First-principles data

4H-SiC, O–Mg complex (Oᵢ–Mg(Si)), 4H polytype, charge +1, spin 1/2, on the quasi-cubic site of Si, about C1 symmetry, nucleus: C with 3 Si at 1.86 to 1.87 Å and 1 Mg at 2.10 Å, with the most spin; DD-PBE0 on HSE06 geometries; carbon-13 contact hyperfine coupling 39.9 MHz; dipolar part of the ¹³C hyperfine interaction, (A∥ − A_iso)/2 46.7 MHz; atomic spin population (Voronoi partitioning) 0.486 electrons